Simulation summary

Compound & Symmetry & Functional & Remark & Result \\
\hline
MgPd2Al & Fm-3m & r²SCAN & - & mean Bader charge on magnesium atoms 1.61 e; mean Bader charge on palladium atoms -1.58 e; mean Bader charge on aluminum atoms 1.55 e \\
La$_{4}$SbAsSe$_{2}$ & P2/m & r²SCAN+rVV10 & - & volume 30.1 A^3/atom \\
defect chalcopyrite CdAl$_{2}$Te$_{4}$ & - & r²SCAN shifted to the HSE06 gap with spin–orbit coupling & - & calculated blueshift of the absorption onset from the bandgap 0.10 eV; absorption threshold for vertical transitions at α = 10 μm⁻¹ 3.16 eV; α$_{dir}$(589 nm) 0.00 per μm; limiting efficiency of a 0.5-micrometre-thick solar cell based on the direct absorption spectrum 13.3 % \\
AgIn5 & Cmmm & r²SCAN & - & CIELAB lightness 96; a* value 0.00; colour coordinate b* 0.00; C*$_{ab}$ 0.00 \\
L21 Ni$_{2}$MnAl & - & r²SCAN & - & volumetric mass density 6.91 g cm⁻³ \\
CaPd$_{6}$Zn$_{5}$ & Cmmm & r²SCAN & - & ħω_p 5.56 eV; square root of the mean-square Fermi velocity 8.79 ×10⁵ m/s; ρ·λ 14.7 ×10⁻¹⁶ Ω m²; lowest plasma frequency ω$_{p}$ 4.64 eV; largest principal plasma frequency 6.76 eV; ρλ along the most favorable axis 10.3 ×10⁻¹⁶ Ω m² \\
Hf$_{6}$AgAs$_{2}$ & P$\bar{6}$2m & r²SCAN & - & calculated electronic band gap 0.00 eV \\
AgMn$_{2}$PaO$_{6}$ & R3 & r²SCAN+U & - & calculated electronic band gap 0.88 eV \\
BaZnP$_{14}$ & Pnma & r²SCAN shifted to the HSE06 gap & - & calculated blueshift of the absorption onset from the bandgap 0.14 eV; absorption threshold for vertical transitions at α = 10 μm⁻¹ 2.50 eV; α$_{dir}$(589 nm) 1.9 per μm; limiting efficiency of a 0.5-micrometre-thick solar cell based on the direct absorption spectrum 21.1 % \\
high-temperature Ru$_{2}$Ge$_{3}$ & - & r²SCAN shifted to the HSE06 gap & - & calculated blueshift of the absorption onset from the bandgap 0.72 eV; absorption threshold for vertical transitions at α = 10 μm⁻¹ 1.67 eV; α$_{dir}$(589 nm) 57 per μm; limiting efficiency of a 0.5-micrometre-thick solar cell based on the direct absorption spectrum 14.0 % \\
Ca4In3 & R-3m & r²SCAN & - & bare Drude plasma energy 2.67 eV; smallest principal Drude plasma energy ħω_p 2.32 eV; lowest plasmon excitation energy 10.21 eV; plasmonic quality factor −ε$_{1}$/ε$_{2}$ at 633 nm 0.51; solar absorptance of an opaque sample 39 %; luminous transmittance of a 10 nm thick film 33 % \\
CaY$_{2}$Mg$_{9}$ & R$\bar{3}$m & r²SCAN & - & net spin moment 0.07 Bohr magnetons per atom \\
Sr$_{5}$Au$_{2}$Bi & I4/mcm & r²SCAN & metallic, and in good metals electrons carry most of the heat & K/μ 2.11; compressional wave velocity 2.84 km s⁻¹; shear wave velocity 1.53 km s⁻¹; Debye velocity 1.71 km s⁻¹; θ$_{Debye}$ 155 K; κ$_{ph}$,min 0.31 W/(m K) \\
Cu$_{2}$InAlTe$_{4}$ & I$\bar{4}$ & r²SCAN+rVV10 & - & average volume of copper atoms by Bader partitioning 17.0 Å3; average volume of indium atoms by Bader partitioning 24.1 Å3; average volume of aluminum atoms by Bader partitioning 8.8 Å3; average volume of tellurium atoms by Bader partitioning 40.0 Å3 \\
Fe$_{3}$Pd$_{4}$ & C2/m & r²SCAN & - & C$_{46}$ -7.7 GPa \\
Y$_{3}$Au$_{2}$Al & P4/mmm & r²SCAN & - & C$_{11}$ 120 GPa; C$_{12}$ 61.1 GPa; C$_{13}$ 66.7 GPa; C$_{33}$ 116 GPa; C$_{44}$ 40.0 GPa; C$_{66}$ 48.5 GPa \\